Within rev-vdW-DF2//r2SCAN+rVV10, SiCl4 adsorbate on a clean bixbyite In2O3(111) slab (coverage 0.56 per nm², reacted: split into SiCl3 (on O) and Cl (on In), 1 Si-Cl bond opened) (remark: not checked against measurements; other products may be lower) is found to have an energy change on reactive adsorption of the gas-phase molecule (negative if exothermic) of -2.79 eV. Within rev-vdW-DF2//r2SCAN+rVV10, WF6 adsorbed on the clean m-HfO2(-111) surface (coverage 0.76 per nm², reacted: split into WF5 (on Hf and O) and F (on Hf), 1 W-F bond opened) (remark: not checked against measurements; other products may be lower) is found to have an energy change on reactive adsorption of the gas-phase molecule (negative if exothermic) of -2.38 eV. HNCO adsorbed on silanol-terminated α-cristobalite SiO2(101), 4.9 single (non-geminal) silanols per nm² (coverage 0.61 per nm², reacted: CH2NO2 (with OH from the surface, on Si)) was studied in RPBE-D3//r2SCAN+rVV10 (remark: the same calculation in r2SCAN+rVV10 missed its lab check; other products may be lower), where its energy change on reactive adsorption of the gas-phase molecule (negative if exothermic) equals -0.24 eV. Within HSE06-D3//r2SCAN+rVV10, benzaldehyde adsorbed on Si(100)-(2×1), with one OH and one H on each dimer, and every OH on the same side of the row (coverage 0.85 per nm², reacted: its O on 1 Si, 1 of its C on 1 Si, inserted into a surface bond, and in the surface 1 Si-Si bond opened) (remark: not checked against measurements; other products may be lower) is found to have an energy change on reactive adsorption of the gas-phase molecule (negative if exothermic) of -1.79 eV. SiH3 adsorbed at the bare (0001) face of α-Al2O3 (coverage 0.73 per nm², reacted: split into SiH2 (on O) and H (on Al), 1 Si-H bond opened) was studied in rev-vdW-DF2//r2SCAN+rVV10 (remark: not checked against measurements; other products may be lower), where its energy change on reactive adsorption of the gas-phase molecule (negative if exothermic) equals -1.56 eV. the Si2H6 adsorption complex on clean W(110) (coverage 0.88 per nm², reacted: split into 2 × SiH3 (on W), 1 Si-Si bond opened) was studied in r2SCAN+rVV10 (remark: this method missed its lab check; other products may be lower), where its energy change on reactive adsorption of the gas-phase molecule (negative if exothermic) equals -5.68 eV. Within RPBE-D3//r2SCAN+rVV10, HBr adsorbed on the clean β-Ga2O3(010) surface (coverage 0.73 per nm², reacted: split into Br (on Ga) and H (on O), 1 Br-H bond opened) (remark: not checked against measurements; the surface is metastable, as it has a lower form; other products may be lower) is found to have an energy change on reactive adsorption of the gas-phase molecule (negative if exothermic) of -2.45 eV. TiCl4 adsorbed on Ru(0001), with a quarter layer of O in hcp hollows (2×2) (coverage 0.99 per nm², reacted: split into TiCl3 (on O and Ru) and Cl (on Ru), 1 Ti-Cl bond opened) was studied in r2SCAN+rVV10 (remark: not checked against measurements; other products may be lower), where its energy change on reactive adsorption of the gas-phase molecule (negative if exothermic) equals -3.48 eV. Within r2SCAN+rVV10, HfI4 adsorbed on TiN(111), with a full layer of O in the places of the next N (coverage 1.08 per nm², reacted: split into HfI3 (on O and Ti) and I (on Ti), 1 Hf-I bond opened) (remark: not checked against measurements; an idealized termination; other products may be lower) is found to have an energy change on reactive adsorption of the gas-phase molecule (negative if exothermic) of -1.78 eV. Within ωB97M-V//r2SCAN+rVV10, GaMe3 adsorbed on hydroxylated wurtzite ZnO(0001), with 5.6 bridging OH per nm² (coverage 0.92 per nm², reacted: split into GaC2H6 (on O) and CH3 (on Zn), 1 Ga-C bond opened) (remark: not checked against measurements; the slab has an unscreened polarization field; other products may be lower) is found to have an energy change on reactive adsorption of the gas-phase molecule (negative if exothermic) of -2.13 eV. the InCl3 adsorption complex on clean Rh(111) (coverage 1.01 per nm², reacted: split into InCl (on Rh) and 2 × Cl (on Rh), 2 In-Cl bonds opened) was studied in rev-vdW-DF2 (remark: the same calculation in r2SCAN+rVV10 missed its lab check; counts from the monomer, though the vapour can be largely dimers; other products may be lower), where its energy change on reactive adsorption of the gas-phase molecule (negative if exothermic) equals -3.73 eV. Within RPBE-D3//r2SCAN+rVV10, CF3COOH adsorbed on Si0.5Ge0.5(100)-(2×1), with one H on each dimer atom (coverage 0.82 per nm², reacted: C2H2O2F3 (with H from the surface, on Si)) (remark: not checked against measurements; one random arrangement of the alloy; other products may be lower) is found to have an energy change on reactive adsorption of the gas-phase molecule (negative if exothermic) of -1.15 eV.